First-principles data

## interstitial germanium near the interface of a HfO<sub>2</sub>/SiO<sub>2</sub> stack on Si<sub>0.75</sub>Ge<sub>0.25</sub>(001) strained to the Si lattice, 0.3 Å into the Si0.75Ge0.25 from interface 4, the lower (001) face of Si0.75Ge0.25 against SiO2, bonded to 3 Ge + 2 Si at charge +2, bonded to 1 Ge + 1 H + 1 Si at charge -1
hybrid DFT (HSE06) results
remark: one site in one model; one charge is only metastable; the defect moves or rebonds away from this site; this method missed its lab check
E(0/-1) − E<sub>V</sub>, with E<sub>V</sub> of Si<sub>0.75</sub>Ge<sub>0.25</sub>: 1.45 eV
E<sub>C</sub> − E<sub>t</sub> (0/-1, Si<sub>0.75</sub>Ge<sub>0.25</sub>): -0.54 eV
ε(0/-1) − E<sub>VBM</sub>, a-HfO<sub>2</sub>: 4.95 eV
(0/-1) charge transition level below the CBM of amorphous HfO<sub>2</sub>: 0.60 eV
ε(0/-1) − E<sub>VBM</sub>, a-SiO<sub>2</sub>: 5.52 eV
(0/-1) charge transition level below the CBM of amorphous SiO<sub>2</sub>: 1.95 eV

## interstitial oxygen near the SiO<sub>2</sub>-on-Si<sub>0.75</sub>Ge<sub>0.25</sub>(110) interface, Si<sub>0.75</sub>Ge<sub>0.25</sub> strained to Si, 0.3 Å into the Si0.75Ge0.25 from interface 1, bonded to 2 Si at charge 0, bonded to 2 Si at charge -2
HISS results
remark: one site in one model; a metastable level in HSE06; its rebonding leaves an atom further out short of a bond; the same calculation in HSE06 missed its lab check
E(-1/-2) − E<sub>V</sub>, with E<sub>V</sub> of Si<sub>0.75</sub>Ge<sub>0.25</sub>: 1.16 eV

## Ni on Si's site near the interface of pseudomorphic Si0.75Ge0.25 on Si(001), 1.9 Å into the Si from interface 1, at a site bonded to 4 Si
hybrid DFT (HSE06) results
remark: one site in one model; one charge is only metastable
E(+2/+1) − E<sub>V</sub>, with E<sub>V</sub> of Si<sub>0.75</sub>Ge<sub>0.25</sub>: -0.34 eV
E<sub>C</sub> − E<sub>t</sub> (+2/+1, Si<sub>0.75</sub>Ge<sub>0.25</sub>): 1.25 eV
thermodynamic transition level ε(+2/+1) relative to the Si valence band maximum: -0.07 eV
E<sub>CBM</sub>(Si) − ε(+2/+1): 1.20 eV
E(+1/0) − E<sub>V</sub>, with E<sub>V</sub> of Si<sub>0.75</sub>Ge<sub>0.25</sub>: -0.17 eV
E<sub>C</sub> − E<sub>t</sub> (+1/0, Si<sub>0.75</sub>Ge<sub>0.25</sub>): 1.08 eV